Calculations on Mn3GaN in Pm-3m with PBEsol+DMFT at 600 K with a fixed double counting yield a magnetic-ion contribution to the states at the poorer edge of the DMFT gap (0 if there is no gap or a wide band sets it) of 0.00 % and an average long-lived magnetic moment of the Mn atoms from DMFT of 2.95 μB.

Calculations on the (110) surface plane of Ni3B in Pnma (spin-restricted) with r2SCAN yield a work function Φ of 5.20 eV.